DFT results

Calculations on diffusion of the pair of substitutional Si and a vacancy on Rh sites along the Σ5 (310)[001] symmetric tilt grain boundary in CsCl-type RhAl with DFT-PBEsol (remark: not checked against measurements) yield an E_seg relative to the same defect in bulk RhAl (negative = bound) of -2.47 eV.